Computed values

Q: What does r²SCAN give for yttrium-doped Hf0.5Zr0.5O2 in the polar Pca2_1 phase, Y on 6.25% of cation sites with compensating V_O on 1.56% of O sites ((001) thin film, in-plane biaxial strain +2%, one Hf15Zr15Y2O63 quasirandom supercell, homogeneous ferroelectric switching along the polar/spacer layer-exchange path) (remark: not checked against measurements)?
A: The ΔE between final and initial polarization states, E_final − E_initial, with dopants kept on their original sites is 7.4 meV per formula unit and the P_sp (half the switching charge along c) is 38.3 μC/cm2.

Task: estimate the r2SCAN+rVV10//rev-vdW-DF2 result for CH2NC(CH3)NC(ads) on Ir(111) (remark: the same calculation in rev-vdW-DF2 missed its lab check).
Answer: E_f [CH4(g)/NH3(g)/H2(g) reference] 4.43 eV

Task: estimate the r2SCAN + a Boltzmann size-effect model result for face-centered cubic rhodium ((001) single crystal, transport along [110], fully diffuse surface scattering (p = 0)) (remark: not checked against measurements).
Answer: ρ(295 K) of a square wire, w = h = 5 nm 9.96 uOhm cm, ρ(295 K) of a square wire, w = h = 10 nm 7.27 uOhm cm and ρ(295 K) of a square wire, w = h = 20 nm 5.86 uOhm cm

Q: What does RPBE on r2SCAN+rVV10 geometries give for (0001)-oriented wurtzite-type AlN between Mo-terminated MoN(0001) electrodes at zero bias (idealized single-domain stack with sharp interfaces, film of 8 cation planes, its in-plane lattice imposed on MoN (NiAs prototype)) (remark: the same calculation in r2SCAN+rVV10 missed its lab check; includes any change in the interface's bonding)?
A: The n-type SBH difference between polarization states (away from minus toward the electrode) is -0.65 eV.

Q: What does HSE06-D3(BJ)//r2SCAN+rVV10 with a CCSD(T) cluster correction give for the etch step (*O)3SiF + H2O(g) + H2O(g) → (*O)2SiF(OH) + *OH + H2O(g) (H2O breaking the Si-O back bond, with a second H2O as the proton's relay) on SiO2(101) surface in the α-cristobalite phase with a silanol number of 4.9 OH/nm² (single silanols) (periodic slab with a lateral area of 1.63 nm²) (remark: not checked against measurements; a better way to the gas may need less)?
A: The desorption energy of the gas-phase product is 0.38 eV.

Q: What does LAK on r2SCAN geometries give for an O atom (bonded to 2 In, 1 Ga and 1 Zn; 3.49 Å from the defect) at interstitial H (charge -1; as H on metal; nearest metals In at 1.9 Å, In at 2.0 Å, Ga at 2.8 Å, Ga at 3.0 Å and In at 3.5 Å) in amorphous In-Ga-Zn oxide (In:Ga:Zn = 3:2:1) (remark: such values missed their lab check; a learned potential made the glass; the structure isn't a minimum in HSE06; usually not the lowest form at this charge)?
A: The electric quadrupole coupling constant C_Q of the O-17 nucleus is 3.39 MHz.

Task: estimate the r2SCAN+rVV10 result for the reaction C2H4(g) → C2H4* (addition to dangling bonds; one C atom bonds to the bare site) at a bare C atom on 4H-SiC(000-1) with all other sites capped by H (adjacent C-H group, surface supercell of 0.98 nm²) (remark: not checked against measurements).
Answer: adsorption energy before reaction, E(adsorbed) − E(separated) -0.20 eV and ΔE_rxn from the separated reactants to the product -0.90 eV

Task: estimate the r²SCAN result for wurtzite AlN with Ga on 4.17% of the cation sites and La on 4.17% of the cation sites (stress-free, one quasi-random Al44Ga2La2N48 cell, single domain) (remark: not checked against measurements).
Answer: elastic stiffness constant C11 363 GPa, elastic stiffness constant C12 135 GPa, elastic stiffness constant C13 106 GPa, elastic stiffness constant C33 361 GPa and elastic stiffness constant C44 106 GPa